With r2SCAN meta-GGA, we obtain for Au1 Si2 Y2 Zn1 in P6̄m2, #187 a volume of 20.3 Å³/atom.
With DFT (PBEsol), we obtain for Sr2Ca2P2S in I4/mmm a hole mass (harmonic mean over directions) of 0.508 m_e, an elastic constant C11 of 116.3 GPa, an elastic constant C12 of 4.18 GPa, an elastic constant C13 of 14.97 GPa and an elastic constant C33 of 114.9 GPa.